{"formula": "surface-fluorinated monoclinic HfO2(001) bearing 7.6 bridging fluorine atoms per square nanometer", "case": "C atom (in C3H9Si; bonded to 3 H and Si; C-Si 1.87 Å) of reacted SiMe3Cl (split into C3H9Si (on O) and Cl (on Hf)), adsorbed at a surface density of 0.95 × 10¹⁴ per cm²", "xc": "r2SCAN+rVV10", "remark": "one of several forms of this termination; the surface is metastable, as it has a lower form; other products may be lower", "shortest bond length C-H [Å]": 1.09, "longest bond length C-H [Å]": 1.10, "height above the adsorbate-free surface's top heavy atom [Å]": 1.5}
{"formula": "hydroxylated α-cristobalite SiO2(101) (single silanols, 4.9 OH/nm²)", "case": "C atom (in C8H23HfN4; bonded to 3 H and N; C-N 1.47 Å; one of 2 alike) of the adsorbed product of the step O-Hf(NEtMe)3* + Me2NNH2 → O-Hf(NEtMe)2(NHNMe2)* + HNEtMe (earlier: Hf(NEtMe)4 binds at O-H and loses NEtMe as HNEtMe), adsorbed at a surface density of 0.61 × 10¹⁴ per cm²", "xc": "r2SCAN+rVV10", "remark": "the product may have lower forms", "shortest bond length C-H [Å]": 1.09, "longest bond length C-H [Å]": 1.10, "height above the adsorbate-free surface's top heavy atom [Å]": 3.5}
{"formula": "Mo(110)-(2×1) with 0.5 ML of O in threefold hollow sites", "case": "C atom (in C9H17HfN2; bonded to 3 H and N; one of 4 alike) of reacted HfCp(NMe2)3 (split into C9H17HfN2 (on Mo and O) and C2H6N (on Mo)), adsorbed at a surface density of 0.89 × 10¹⁴ per cm²", "xc": "r2SCAN+rVV10", "remark": "other products may be lower", "shortest bond length C-H [Å]": 1.08, "longest bond length C-H [Å]": 1.10, "bond length C-N [Å]": 1.48, "height above the adsorbate-free surface's top heavy atom [Å]": 2.1}
{"formula": "uncovered (0001) face of ruthenium", "case": "C atom (bonded to 3 H and N, and to Ru of the surface; one of 2 alike) of intact adsorbed Ta(NMe2)5, adsorbed at a surface density of 0.99 × 10¹⁴ per cm²", "xc": "r2SCAN+rVV10", "remark": "at best metastable, as a reacted form is lower", "shortest bond length C-H [Å]": 1.10, "longest bond length C-H [Å]": 1.12, "bond length C-N [Å]": 1.46, "bond length C-Ru (to the surface) [Å]": 2.59, "height above the adsorbate-free surface's top heavy atom [Å]": 2.4}